Calculated properties

We ran PBE0-D3(BJ)/SMD//B3LYP-D4 on the wet-etch reaction in which aqueous F⁻ breaks the Si-H bond of a Si(GeH3)F2-H cluster modeling SiGe (3 further explicit waters, etchant at 1 mol/L, associative path) (remark: this method missed its lab check) and found that its overall free-energy barrier ΔG‡ (25 °C, largest climb from the reactants or any earlier minimum) is 74.5 kJ/mol and its log10 of the Eyring rate constant per bond (s⁻¹) at 25 °C and 1 M etchant is -0.3.

We ran PBE0-D3(BJ)/SMD//B3LYP-D4 on the splitting of the silicon–hydrogen bond of Si(GeH3)(SiH3)(OH)–H (a cluster mimicking SiGe) by solvent water (3 further explicit waters, in pure water, an alternative to the lowest path found, associative path) (remark: this method missed its lab check; a structure keeps a stray imaginary mode) and found that its overall free-energy barrier ΔG‡ (25 °C, largest climb from the reactants or any earlier minimum) is 97.7 kJ/mol.

When the cleavage of the Si-N bond in Si(NH2)3-N(SiH3)2 (Si3N4 cluster model) by aqueous HF in the presence of acetic acid (3 further explicit waters, etchant at 1 mol/L, its parts already together, associative path) is calculated with r2SCAN-D4/SMD//B3LYP-D4 (remark: this method missed its lab check; probably overstates the barrier, as another protonated group would leave first; another path, with a much lower barrier, may be taken instead; ωB97M-V's Si-N barriers are far below those from measured etch rates), the maximum Gibbs energy rise from the reactants or any on- or off-path minimum to a later transition state at 25 °C is 83.1 kJ/mol and the log10 of the per-bond transition state theory rate in s⁻¹ at 25 °C with 1 M preformed etchant complex is -1.8.

When the aqueous cleavage of the Ti-N bond of Ti(OOH)(OH)2-NHTi(OH)3 (a cluster model of titanium nitride in peroxide) by OH⁻ (3 further explicit waters, etchant at 1 mol/L, hydrolysis) is calculated with PBE0-D3(BJ)/SMD//B3LYP-D4 (remark: this method missed its lab check; the metal has fewer neighbors than in many solids, so may react far more easily than its film; the metal may hold too few waters; ωB97M-V's barriers on metals are below measured ones; forms with a further bridge, which can be much lower, were left out), the overall free-energy barrier ΔG‡ (25 °C, largest climb from the reactants or any earlier minimum) is 8.2 kJ/mol and the log10 of the Eyring rate constant per bond (s⁻¹) at 25 °C and 1 M etchant is 11.4.

We ran PBE0-D3(BJ)/SMD//B3LYP-D4 on splitting of Si(OSiH3)3–CH3 (a cluster mimicking low-k organosilica) at the Si–C bond by NH2O⁻ under aqueous conditions (3 further explicit waters, etchant at 1 mol/L, associative path) (remark: this method missed its lab check; B3LYP-D4 and ωB97M-V disagree, so the saddle may be misplaced) and found that its overall free-energy barrier ΔG‡ (25 °C, largest climb from the reactants or any earlier minimum) is 130.6 kJ/mol and its log10 of the Eyring rate constant per bond (s⁻¹) at 25 °C and 1 M etchant is -10.1.

We ran ωB97M-V/SMD//B3LYP-D4 on the Si–Cl cleavage reaction of SiCl2(OH)-Cl with HF2⁻ in water (3 further explicit waters, etchant at 1 mol/L, associative path) (remark: this method missed its lab check) and found that its overall free-energy barrier ΔG‡ (25 °C, largest climb from the reactants or any earlier minimum) is 30.5 kJ/mol, its log10 of the Eyring rate constant per bond (s⁻¹) at 25 °C and 1 M etchant is 7.5 and its log10 of the bimolecular Eyring rate constant per bond (L mol⁻¹ s⁻¹, 25 °C, dilute limit) is 7.5.

We ran LC-ωPBE-D3(BJ)/SMD//B3LYP-D4 on HF2⁻-mediated Si–Ge bond scission in the SiGe model cluster SiH(GeH3)(OH)-GeH3 in water (3 further explicit waters, etchant at 1 mol/L, associative path) (remark: this method missed its lab check; a lower path may exist; ωB97M-V's barriers for Ge and SiGe are far above those from measured etch rates) and found that its overall free-energy barrier ΔG‡ (25 °C, largest climb from the reactants or any earlier minimum) is 75.2 kJ/mol and its log10 of the Eyring rate constant per bond (s⁻¹) at 25 °C and 1 M etchant is -0.4.

When the aqueous reaction of water with the SiGeSn model cluster SiF3-SnH3 that breaks the Si–Sn bond (3 further explicit waters, in pure water, associative path) is calculated with ωB97M-V/C-PCM//B3LYP-D4 (remark: this method missed its lab check), the overall free-energy barrier ΔG‡ (25 °C, largest climb from the reactants or any earlier minimum) is 66.6 kJ/mol and the base-10 logarithm of the per-bond Eyring rate (s⁻¹) in neat water at 25 °C is 1.1.